Simulation summary

trigonal ordered Cs0.5K0.5H in P3m1, trigonal
functional: r²SCAN+rVV10
formation energy per atom: -0.2 eV atom⁻¹

TlWSe2Cl in Pca21
functional: r²SCAN+rVV10
formation energy per atom: -0.8 eV atom⁻¹

orthorhombic Al1 Cr3 S6 in Imm2, orthorhombic
functional: r2SCAN
formation energy per atom: -1.1 eV atom⁻¹

orthorhombic Ge1 Na1 O4 V1 in Pnma, orthorhombic
functional: r²SCAN+U
formation energy per atom: -2.1 eV atom⁻¹

tetragonal In1 Na3 P2 in I-42d, tetragonal
functional: r2SCAN
formation energy per atom: -0.5 eV atom⁻¹

NaMnCd3P3 in Pm
functional: r²SCAN+rVV10
formation energy per atom: -0.3 eV atom⁻¹

Heusler Cu2ZrAl
functional: PBE
formation energy per atom: -0.4 eV atom⁻¹

orthorhombic dilithium manganese silicate in Cmc21, orthorhombic
functional: PBE
formation energy per atom: -2.2 eV atom⁻¹